Simulation summary

harmonic transition-state theory on optB88-vdW//rev-vdW-DF2 gives CO* decomposition to C* and O* over bromine-covered Mo(110) (6.2 Br adatoms per nm²) (1.12 nm² cell) (remark: the same calculation in rev-vdW-DF2 missed its lab check on clean surfaces' barriers; the barrier may be too high, as the path starts above the reactants' lowest state; any barrier to entering the layer is left out) a log10 of the reactive sticking coefficient at 300 °C, neglecting site blocking by the layer of 0.0. harmonic transition-state theory on optB88-vdW//rev-vdW-DF2 gives the reaction CH3CH2I* → CH2CH2I* + H* on Ru(0001) precovered with 1.9 (MeCp) per nm² (1.59 nm² cell) (remark: the same calculation in rev-vdW-DF2 missed its lab check on clean surfaces' barriers; any barrier to entering the layer is left out; the saddle is mainly another motion than the bond's breaking; further bonds break past the saddle) a log10 of the reactive sticking coefficient at 300 °C, neglecting site blocking by the layer of 0.0.